Calculated properties

[PBEsol] CoIr3Sb4Te4 (space group R3), +1.2% biaxial strain in the (0001) plane: strain energy per atom = 4.561 meV atom⁻¹, half-trace of the in-plane stress tensor (compression negative) = 2.787 GPa
[PBEsol] LaCo2BGe (space group I4mm): V/N = 14.8 Å3/atom
[MACE-MPA-0 (machine-learned potential)] cubic MgNi3S4 (space group P-43m, cubic), on the lattice of MnNi3S4 (remark: without LO-TO splitting): highest Γ-point phonon frequency = 419 cm-1
[PBEsol] Pd2Ni4ZnCd5 (space group I4/mmm): calculated energy gap = 0.00 eV
[LDA] tetragonal Ni2AuIn (space group P4/mmm, tetragonal), on the lattice of Pd2AuIn (remark: doubtful): average vF = 2.523 10⁵ m/s
[SevenNet-l3i5 (machine-learned potential)] Ga4Al3P3Sb4 (space group R3m): incompressibility = 54 GPa
[r2SCAN] alpha-beryllium oxide: calculated energy gap = 8.55 eV [measured: band gap 10.6 eV]
[r2SCAN] cubic Au3Cu (space group Pm-3m, cubic), +2.4% shear strain between [110] and [001] (remark: doubtful: the k-mesh, or the interpolation on it, may be too coarse): electronic density of states near the Fermi level (within about 0.2 eV) = 0.308 states/eV per atom, average vF = 9.100 10⁵ m/s
[r2SCAN+rVV10] In3Ga2AsBi4 (space group R3m): V/N = 33.3 Å3/atom
[HSE06] chalcopyrite MgSnAs2 (space group I-42d, tetragonal): calculated energy gap = 1.26 eV
[PET-OMat-S (machine-learned potential)] trigonal Hf3V2CN4 (space group P3m1, trigonal): incompressibility = 261 GPa
[SOGGA] rhombohedral ordered In0.8Al0.2P0.2Sb0.8 (space group R3m, rhombohedral): V/N = 31.3 Å3/atom
[WC] triclinic Sr4HfGe3O12 (space group P-1, triclinic) (remark: doubtful: it includes the strain energy of another functional's geometry): E_form = -2.68 eV/atom
[r2SCAN+D3(BJ)-ATM] rhombohedral Y2ZnTiO6 (space group R-3, rhombohedral): E_form = -3.26 eV/atom
[HSE06] orthorhombic Ge2Sb2O (space group Cmc2_1, orthorhombic): density = 5.131 g/cc, mean nearest-neighbour distance = 2.153 Å, lattice parameter along the a axis = 11.39 Å, unit-cell parameter b = 6.898 Å, unit cell dimension c = 6.668 Å, average of the 3 shortest interatomic distances from the Sb site = 2.677 Å
[r2SCAN+rVV10] ScTiAu4Al2 (space group P4/mmm): E_form = -0.61 eV/atom